Calculated properties

formula; symmetry; system; functional; remark; result
B8 magnesium telluride; -; Ge_Te defect, 2.78% Ge-doped; DFT-r2SCAN; doubtful; maximum local spin moment 0.732 μ_B
KAgRuF6; P312; -; DFT-r2SCAN; -; maximum local spin moment 1.343 μ_B
CsRb3RhO4; Cm; -; DFT-r2SCAN; -; "maximum local spin moment 1.634 μ_B; median energy of optical transitions 5.965 eV; enthalpy of mixing ΔH_mix from the C2/m end members Cs4RhO4 and Rb4RhO4 5.780 meV/atom"
(11-20)-oriented ZnReF6 surface; R-3; 5.2 Å thin film; HISS; -; maximum local spin moment 1.715 μ_B
Pt2NiCu3; -; (001) film, ~11 Å thick, indexed on the ordered crystal's axes, outermost Cu replaced by Fe; DFT-r2SCAN; -; maximum local spin moment 3.467 μ_B
CuF3; C2/m; sheet, 1 layer; rVV10; -; maximum local spin moment 1.099 μ_B
TbH2O2Cl; P2_1/m; -; DFT-PBEsol; not the ground state; maximum local spin moment 5.853 μ_B
Sc3MoO6; R-3; -; SCAN+rVV10; -; maximum local spin moment 2.388 μ_B
FePdNi2N; P4/mmm; -; HISS; -; maximum local spin moment 3.068 μ_B
MnIn2SnO6; R-3; -; HISS; not the ground state; maximum local spin moment 4.489 μ_B
KBaVF6; P3m1; -; GAM; -; maximum local spin moment 1.900 μ_B
NiTa2F12; P-1; sheet, number of layers: 1; r2SCAN+rVV10; -; maximum local spin moment 1.774 μ_B